{"compound": "Co4Sb4Se3Te", "space_group": "R3, rhombohedral", "method": "PET-OMat-S (machine-learned potential)", "atomic volume [A^3/atom]": 18.9}
{"compound": "Ag3La2Pt4Zn", "space_group": "C222, orthorhombic", "method": "DFT-r2SCAN", "maximum first-shell bond length around zinc [Å]": 2.827}